Q: What does r2SCAN ΔSCF on r2SCAN+rVV10 geometries give for a C atom (in C3H7O; bonded to 3 H and C; one of 2 alike) of reacted acetone (turned into C3H7O (with H from the slab, on Si)) on Si(100)-(2×1) with two H atoms per dimer, one at each end (θ = 0.85 nm⁻²) (remark: other products may be lower)?
A: The core-level C 1s binding energy (from the vacuum level of the adsorbate-free surface, calibrated to one measured line) is 289.48 eV.

Q: What does PBEsol ΔSCF on r2SCAN+rVV10 geometries give for a C atom (in C6H7; bonded to 3 H and C) of reacted Pt(MeCp)Me3 (split into C2H6Pt (on Ru), C6H7 (on Ru) and CH3 (on Ru)) on clean (0001) surface of ruthenium (θ = 0.99 nm⁻²) (remark: its lab check passed, but had no case like this; other products may be lower)?
A: The core-level C 1s binding energy (from the Fermi level, calibrated to one measured line) is 284.36 eV.

Task: estimate the PBEsol ΔSCF on r2SCAN+rVV10 geometries result for a C atom (bonded to H, 2 C and N; one of 2 alike) of intact adsorbed SiH3(NiPr2) on dehydrated amorphous SiO2 surface exposing strained silicon atoms and bearing 1.4 free OH groups per square nanometer (θ = 0.69 nm⁻²) (remark: its lab check passed, but had no case like this; one small patch, and a learned potential made the glass; the surface is metastable, as it has a lower form; at best metastable, as a reacted form is lower).
Answer: core-level C 1s binding energy (from the vacuum level of the adsorbate-free surface, calibrated to one measured line) 291.88 eV

Q: What does r2SCAN ΔSCF on r2SCAN+rVV10 geometries give for a C atom (bonded to 3 H and Hf, and to 2 Mo of the surface) of intact adsorbed HfCp2Me2 on O-covered Mo(110) (0.50 ML, threefold sites, 2×1) (θ = 0.89 nm⁻²) (remark: its lab check passed, but had no case like this; at best metastable, as a reacted form is lower)?
A: The core-level C 1s binding energy (from the Fermi level, calibrated to one measured line) is 284.52 eV.